Calculations on BaSr2S3 (#15) with revPBE0 yield a theoretical band gap of 4.10 eV.
Calculations on CH4N2Se (P4/nmm) with PBEsol+D3(BJ) yield a theoretical band gap of 3.69 eV.
Calculations on rutile SnO2 (P42/mnm) (+0.75% shear strain between [110] and [001]) with LAK yield a theoretical band gap of 1.93 eV. Experiment gives SnO2 (P42/mnm) a band gap of 3.5 eV (n-type electrode).
With evGW@r2SCAN, we obtain for C3H5NTe2 (#2) (at 2 GPa) a theoretical band gap of 3.77 eV.
Calculations on rock-salt CdS (Fm-3m) (at 2.5 GPa) with r2SCANh yield a theoretical band gap of 1.31 eV. When CdS (hexagonal, P63mc) at ambient pressure is measured, the band gap is 2.42 eV.
Calculations on InNbO4 (P2/c) (+1% uniaxial strain along [010]) with GW (G₀W₀@HSE06) yield a theoretical band gap of 5.23 eV.
With vdW-DF-cx, we obtain for C6H12O6Re2S2 (P-1) a theoretical band gap of 2.11 eV.
With LAK, we obtain for Ti2Zr2O (#123) (-1.6% biaxial strain in the (110) plane) a theoretical band gap of 0.00 eV.
With AM05, we obtain for Zr4Ti4ZnAg3 (I4mm) a theoretical band gap of 0.00 eV.
Calculations on potassium hexachlorocadmate (#167) (-3% biaxial strain in the (0001) plane) with revM06 yield a theoretical band gap of 6.96 eV.
With hybrid DFT (HSE06), we obtain for InGaPAs (Pmm2) (+1.6% biaxial strain in the (001) plane) a theoretical band gap of 1.06 eV.
Calculations on MgAg2Zn (P4/mmm) (on the lattice of MgAg2Sn) with DFT (LDA) yield a theoretical band gap of 0.00 eV.
With DFT (PBEsol), we obtain for C15 Au2Pb (-1.5% biaxial strain in the (001) plane) a theoretical band gap of 0.00 eV. In experiments on unstrained Au2Pb (Fd-3m), the band gap is 0 eV (a metal, no gap).
Calculations on Ga4SnSb2Se (#121) with DFT (LDA) yield a theoretical band gap of 0.00 eV.
Calculations on MnO3Cl (#36) (at 6 GPa) with HISS yield a theoretical band gap of 3.23 eV.
With hybrid DFT (HSE06), we obtain for Nb6Pd3Au (#38) a theoretical band gap of 0.00 eV.
Calculations on Ca4Bi2O (I4/mmm) (+1.2% shear strain between [001] and [100]) with DD-r2SCANH yield a theoretical band gap of 1.62 eV.
With DFT (r2SCAN), we obtain for Ni2Te (#63) a theoretical band gap of 0.00 eV.
Calculations on strontium pyroniobate (#12) with SCAN+rVV10 yield a theoretical band gap of 4.56 eV. When Sr2Nb2O7 (phase not stated) is measured, the band gap is 3.9 eV (indirect, with tail to 3.4 eV, photoelectrolysis quantum efficiency).
Calculations on NbAuAl (#194) with AM05 yield a theoretical band gap of 0.00 eV.
With DFT (PBEsol), we obtain for Fe5Si7 (I4mm) (-2% biaxial strain in the (001) plane) a theoretical band gap of 0.00 eV.
Calculations on Te2Se (#160) (-1.2% biaxial strain in the (0001) plane) with GW (G₀W₀@r2SCAN) yield a theoretical band gap of 0.81 eV.
Calculations on FeNiCu2 (#119) with HSEsol yield a theoretical band gap of 0.00 eV.
With r2SCAN+SOC, we obtain for Ta5W4Mo (P4/mmm) (+3% uniaxial strain along [110]) a theoretical band gap of 0.00 eV.